First-principles data

GW (G0W0@PBE) run on SnSiO4 (Pmn21), +1% biaxial strain in the (001) plane finished: theoretical minimum vertical band gap = 3.403 eV
GGA-PBEsol run on GeSSe, 2D sheet (remark: doubtful) finished: EA = 5.88 eV
GGA-PBE run on B2 ErZn (Pm-3m), +1% uniaxial strain along [110] finished: DOS near E_F (about ±0.2 eV) = 7.986 states/eV per atom, average Fermi velocity = 0.468 10⁵ m/s, spin polarization near the Fermi level = -92.23 %, maximum local spin moment = 2.403 Bohr magnetons
DFT-LDA run on monoclinic Cd₈SSe₇ (Pm), sheared by +3% between the [100] and [010] axes finished: hole effective mass (harmonic mean over directions) = 0.160 m_e, strain energy per atom = 1.113 meV atom⁻¹, shear stress = 0.440 GPa
GFN1-xTB (tight binding) run on rhombohedral SnSi₃ (R3m), uniaxial strain ∥ [0001]: +3% finished: strain energy per atom = 7.681 meV atom⁻¹, σ (uniaxial, tension positive) = 3.326 GPa
rev-vdW-DF2 run on trigonal W₂Mo₂Se₃Te₅ (P3m1), uniaxial strain ∥ [0001]: +2% finished: mean ε_trans = -0.116 %
PBE+U run on Gd3MnB5Si2 (Cmcm) finished: atomic volume = 13.8 Å³ per atom
r²SCAN+rVV10 run on VSSe (P-3m1) finished: magnetic moment per atom = 0.31 μ_B/atom
GGA-PBEsol run on cubic bismuth ferrite (Pm-3m) finished: volumetric mass density = 9.500 g/cc, mean distance to the closest neighbouring atom = 2.055 angstrom, lattice parameter a = 3.796 angstrom, shortest Bi nearest-neighbor distance = 2.684 angstrom; vs experimental value: BiFeO3 (R3c): density = 8.4 g/cm³
GGA-PBEsol run on tetragonal MgHg₄S₅ (I-4), uniaxial strain ∥ [110]: +3% (remark: doubtful: the gap is so narrow that the bands may be crossed or inverted) finished: theoretical minimum vertical band gap = 0.126 eV
PBE+D3(BJ) run on trigonal Sn₂TaSe₃Te₃ (P3m1) finished: E_f = -0.28 eV/atom
vdW-DF run on orthorhombic PZT 50/50 (Pmm2) finished: theoretical electronic band gap = 2.52 eV
GGA-PBEsol run on tetragonal Ba₂ZrTiO₆ (P4/mmm), under an applied pressure of 8 GPa (remark: doubtful) finished: electron effective mass m* = 0.64 m_e
SevenNet-l3i5 (machine-learned potential) run on tetragonal Sr₂ZrPbO₆ (P4/mmm) finished: atomic volume = 15.2 Å³ per atom
r²SCAN+SOC run on ZrSnSSe₃, 2D sheet (remark: doubtful) finished: valence band maximum below the vacuum level = 6.17 eV
GGA-PBE run on monoclinic Cd₄HgS₂Te₃ (Cm), biaxially strained by -1% in the (100) plane finished: strain energy per atom = 1.424 meV atom⁻¹, mean biaxial stress (tension positive) = -0.619 GPa